Calculations on a (100)-oriented tetragonal GaMnNi₂ surface [No. 139] (7.5 Å thin film) with DFT-r2SCAN (remark: doubtful: it includes the strain energy of another functional's geometry) yield a surface energy of 2.0 J/m².
Calculations on a (112̄0)-oriented trigonal TaSiC₂ surface [No. 156] (8.0 Å thin film) with DFT-PBE yield a surface energy of 1.8 J/m².
As measured, GaAs (zinc-blende, F-43m) has a surface energy of 0.86 J/m² ((110) face). Calculations on the (0001) surface of GaAs [R-3m] (13.3 Å film) with PET-OMAD-S (machine-learned potential) yield a surface energy of 0.9 J/m².
Calculations on a (100)-oriented orthorhombic SrCl₂ surface [No. 58] (16.5 Å thin film) with DFT-r2SCAN yield a surface energy of 0.3 J/m².
Calculations on the (001) surface of CsI [Fm-3m] (15.3 Å film) with SevenNet-0+D3(BJ) (machine-learned potential) yield a surface energy of 0.1 J/m².
With DFT-PBE, we obtain for the (11-20) surface of Ga3Al2As5 [R3m] (8.1 Å film) a surface energy of 0.6 J/m².
With DFT-PBEsol, we obtain for a (001)-oriented orthorhombic Fe₂MoB₄ surface [No. 71] (18.8 Å thin film) a surface energy of 2.7 J/m².
With DFT-PBE, we obtain for a (101̄0)-oriented 6H-ZnS surface (7.8 Å thin film) a surface energy of 0.7 J/m².
With DFT-PBEsol, we obtain for a (010)-oriented orthorhombic CoFeB₂ surface [No. 26] (7.9 Å thin film) (remark: doubtful: it includes the strain energy of another functional's geometry) a surface energy of 3.8 J/m².
Calculations on a (112̄0)-oriented trigonal Zn₃MgO₄ surface [No. 156] (6.5 Å thin film) with DFT-PBE (remark: doubtful: it includes the strain energy of another functional's geometry) yield a surface energy of 1.2 J/m².
Calculations on a (100)-oriented tetragonal Ni₂YB₂C surface [No. 139] (3.5 Å thin film) with RPBE (remark: doubtful: it includes the strain energy of another functional's geometry) yield a surface energy of 2.1 J/m².
With MACE-MPA-0 (machine-learned potential), we obtain for the (110) surface of NiO [Fm-3m] (8.7 Å film) (remark: not the ground state) a surface energy of 2.1 J/m².
With DFT-PBE, we obtain for a (001)-oriented orthorhombic NiSi surface [No. 59] (18.7 Å thin film) (remark: doubtful: it includes the strain energy of another functional's geometry) a surface energy of 1.8 J/m².
Calculations on a (110)-oriented cubic CoAl₂Ru surface [No. 225] (6.2 Å thin film) with DFT-PBEsol yield a surface energy of 2.5 J/m².
With PET-OMat-S (machine-learned potential), we obtain for a (110)-oriented rock-salt NiH surface (6.5 Å thin film) a surface energy of 1.5 J/m².
With DFT-PBE, we obtain for a (010)-oriented orthorhombic WTi surface [No. 65] (13.7 Å thin film) a surface energy of 2.4 J/m².
Calculations on a (0001)-oriented trigonal Lu₂O₃ surface [No. 164] (16.9 Å thin film) with DFT-PBEsol (remark: doubtful) yield a surface energy of 0.9 J/m².
Calculations on a (100)-oriented tetragonal CaLi₂SiO₄ surface [No. 121] (7.6 Å thin film) with DFT-r2SCAN yield a surface energy of 1.2 J/m².
Calculations on a (112̄0)-oriented rhombohedral ZnHgSeTe surface [No. 160] (4.4 Å thin film) with CHGNet 0.3.0 (machine-learned potential) yield a surface energy of 0.1 J/m².
With DFT (LDA), we obtain for the (001) surface of W2Re [Fmmm] (6.6 Å film) a surface energy of 3.7 J/m².
With DFT-PBE, we obtain for a (010)-oriented orthorhombic GeSc₂SeTe₃ surface [No. 44] (5.9 Å thin film) a surface energy of 0.2 J/m².
Calculations on a (001)-oriented cubic AuSb₂ surface [No. 205] (6.7 Å thin film) with DFT-PBEsol yield a surface energy of 0.6 J/m².
Calculations on a (010)-oriented orthorhombic NbAlO₄ surface [No. 65] (9.9 Å thin film) with MACE-MPA-0 (machine-learned potential) yield a surface energy of 0.4 J/m².
Calculations on a (100)-oriented tetragonal Ga₃NSb₂ surface [No. 119] (7.8 Å thin film) with DFT-r2SCAN yield a surface energy of 0.2 J/m².
With SevenNet-0 (machine-learned potential), we obtain for a (100)-oriented tetragonal Ni₂KSe₂ surface [No. 139] (3.9 Å thin film) a surface energy of 0.1 J/m².
Calculations on a (112̄0)-oriented trigonal PtK₂C₂ surface [No. 164] (10.4 Å thin film) with PET-MAD-S 1.6 (machine-learned potential) yield a surface energy of 0.4 J/m².
Calculations on a (110)-oriented tetragonal CuNiFeCr surface [No. 99] (6.9 Å thin film) with PET-OMat-S (machine-learned potential) yield a surface energy of 2.2 J/m².
With DFT-r2SCAN, we obtain for a (112̄0)-oriented rhombohedral Sn₂SSe surface [No. 166] (4.2 Å thin film) a surface energy of 0.1 J/m².
With DFT-r2SCAN, we obtain for a (100)-oriented monoclinic RhRu₅ surface [No. 12] (13.1 Å thin film) (remark: doubtful: it includes the strain energy of another functional's geometry) a surface energy of 2.7 J/m².
Calculations on a (101̄0)-oriented δ-Al₃Ni₂ surface [No. 164] (10.5 Å thin film) with DFT-PBE yield a surface energy of 2.2 J/m².
Calculations on the (100) surface of LaIrGe3 [I4mm] (6.7 Å film) with PET-OMat-S (machine-learned potential) yield a surface energy of 0.9 J/m².
Calculations on a (100)-oriented matlockite-type SrFBr surface [No. 129] (4.2 Å thin film) with DFT-PBE (remark: doubtful: it includes the strain energy of another functional's geometry) yield a surface energy of 0.2 J/m².